Crystal & System & Functional & Remark & Result \\
\hline
polar orthorhombic (Pca21) ZrO2 with Gd on 6.25% of the cation sites, Ce on 3.12% of the cation sites and compensating vacancies on 1.56% of the O sites & stress-free, one quasi-random Zr29Gd2CeO63 cell, uniform polarization reversal with oxygen crossing the cation planes, through Pbcm & HSE06 on r2SCAN+rVV10 geometries & 4f levels left out & computed band gap (at the transition state) 3.52 eV \\
an SnS-type monolayer of GeS & at -1% biaxial strain, relaxed from a polar start & DFT (PBEsol) & not checked against measurements & computed band gap 1.08 eV \\